compound; symmetry; system; functional; remark; result
TaN; P-6m2; free-standing 1.27 nm thick (10-10) film, 10 atomic layers, unlike faces with the top one Ta-terminated, 300 K, current along [0001]; PBEsol on rescaled r2SCAN geometries; "not checked against measurements; a slightly lower magnetic state may exist"; "ballistic conductance per width 5.98 G₀/nm; ballistic conductance per cross-sectional area 0.366 ×10¹⁵ S/m²; ratio to the bulk's ballistic conductance per area 11.5; ratio to the bulk's conductivity (at the same constant relaxation time) 9.88"
substitutional N at the O site in amorphous InGaZnO4 quenched at 3 K/ps; -; on a host O site, original nearest neighbours Ga (1.84 Å), Ga (1.86 Å) and In (2.20 Å); HISS; "a learned potential made the glass; not checked against measurements, and a related check on crystals missed; one site in one model; includes a lasting rearrangement of the glass"; "transition level below conduction band (+1/-1) 1.70 eV; transition level above valence band (+1/-1) 1.96 eV"
bare Mo(110); -; one impact of a neutral 15 eV Ar atom, incident along the normal, aimed at a point 0.1 Å from the middle of the widest gap between the top atoms, on a line that passes 1.56 Å from Mo at the top and 1.72 Å from Mo at the top, slab at 0 K, depths below the host's highest atom, negative above it; r2SCAN molecular dynamics; one trajectory, not a mean; "distance from the projectile to its nearest atom (at 1.3 fs) 4.24 Å; distance from the projectile to its nearest atom (at 8.9 fs) 3.64 Å; distance from the projectile to its nearest atom (at 16.6 fs) 3.07 Å; distance from the projectile to its nearest atom (at 24.4 fs) 2.53 Å; distance from the projectile to its nearest atom (at 32.9 fs) 2.08 Å; distance from the projectile to its nearest atom (at 41.6 fs) 1.90 Å"
amorphous In-Zn-O with In:Zn = 1:2; -; "Zn atom (bonded to 4 O; 3.60 Å from the defect) (the higher in shift of 2 such) at an O vacancy holding one H (charge -1; as H on metal; the missing O was bonded to 1 In and 3 Zn; nearest metals In at 1.9 Å, Zn at 1.9 Å, Zn at 2.3 Å, Zn at 2.4 Å and Zn at 3.6 Å)"; DFT-r2SCAN; "not checked against measurements; a learned potential made the glass; it may ionize in a larger cell; metals trap two of the electrons, and in HSE06 such forms are almost never as stable as charge +1; without the cell's charged background, about 0.2 eV higher per unit of positive charge; with the core hole its sign may differ"; "initial-state Zn 1s binding-energy shift (relative to its element's mean in the defect-free film) -0.10 eV; initial-state Zn 1s binding-energy shift (relative to the same atom without the defect) 0.11 eV"